First-principles data

- La3Tl [Pm-3m]: DFT-LDA theoretical bandgap energy 0.0 eV [experiment: band gap = 0 eV (L1_2, AuCu3 type, a metal, no gap)]
- Y6IrO12 [R-3], uniaxial [0001] strain of +1.5%: HSE theoretical bandgap energy 2.0 eV
- Li4HF3 [Pm-3m]: DFT-LDA theoretical bandgap energy 6.9 eV
- Zr2GaB [R-3m], biaxially strained by +0.5% in the (11-20) plane: HSE theoretical bandgap energy 0.0 eV
- Pd2AuCuSn4 [P-3m1], fixed Co2AuCuSn4 cell: HSE theoretical bandgap energy 0.0 eV
- Cd3Zn3S2Te4 [Pm]: DFT-LDA (remark: doubtful: the gap is so narrow that the bands may be crossed or inverted) theoretical bandgap energy 0.0 eV
- ScSiS3 [P-31m]: DD-PBE0 theoretical bandgap energy 2.1 eV
- Cd3MgS2Te2 [Pmm2], biaxially strained by +0.8% in the (100) plane: HSE theoretical bandgap energy 1.7 eV
- SrBa2As2 [P-3m1]: LDA (VWN) theoretical bandgap energy 0.4 eV
- GaCl3 [P-1], P = 2 GPa: HSE06+D3 theoretical bandgap energy 5.4 eV
- Al4PAs3 [Amm2], fixed Ga4PAs3 cell: HSE theoretical bandgap energy 2.1 eV
- Fe4IrNiSi2 [P-4m2]: HSE theoretical bandgap energy 0.0 eV
- Ga2Te3 [I4_1md]: r2SCANh theoretical bandgap energy 1.7 eV [experiment: Ga2Te3 (defect zincblende, F-43m): band gap = 1.35 eV]
- LaAg2SbO2Se2 [P4mm]: PBE0 theoretical bandgap energy 1.3 eV
- In4SiS4 [Cc], +1% uniaxial strain along [010]: HSE theoretical bandgap energy 0.9 eV
- LuGaO3 [Imma], fixed LaGaO3 cell: HSE03 theoretical bandgap energy 4.0 eV
- TiGa7 [Fm-3m], biaxially strained by -0.5% in the (001) plane: DFT-LDA theoretical bandgap energy 0.0 eV
- VCo3Pd2 [C2/m]: N12 (remark: doubtful) theoretical bandgap energy 0.0 eV
- Zr3TiTa2Ge4 [Amm2]: HSE theoretical bandgap energy 0.0 eV
- Fe2Si8As3P5 [P1], ordered P1 structure with 42% unlike-atom pairs: HSE theoretical bandgap energy 1.8 eV
- Ca2MoO5 [I4mm]: HSE theoretical bandgap energy 4.8 eV
- Hf2CrNi [P4/mmm]: r2SCAN+rVV10 theoretical bandgap energy 0.0 eV
- Mg4SnSe5 [R-3m], under +1.12% shear between [0001] and [11-20]: HSE theoretical bandgap energy 1.4 eV
- W4Se5S3 [Cm]: r2SCAN+D3(BJ) theoretical bandgap energy 1.1 eV
- HfTiSe4 [C2]: HSE06+D3(BJ) theoretical bandgap energy 0.6 eV
- COTe [R3m], uniaxial [11-20] strain of -1%: SCAN0 theoretical bandgap energy 4.8 eV
- Sr2RhZn [P21/m]: r²SCAN theoretical bandgap energy 0.0 eV
- VCo2 [Immm], fixed VPt2 cell: optB88-vdW (remark: doubtful) theoretical bandgap energy 0.0 eV
- Ge5Si5C4 [R3m], P = 2 GPa: GFN1-xTB (tight binding) theoretical bandgap energy 0.0 eV
- TaRuCoGa [F-43m], biaxially strained by -1% in the (111) plane: PBEsol+DMFT theoretical bandgap energy 0.0 eV
- TaMo3S7Te [P3m1]: rev-vdW-DF2 theoretical bandgap energy 0.0 eV
- Sn3S3Se2Te [P3m1], biaxially strained by -0.8% in the (0001) plane: r2SCAN+rVV10 theoretical bandgap energy 0.0 eV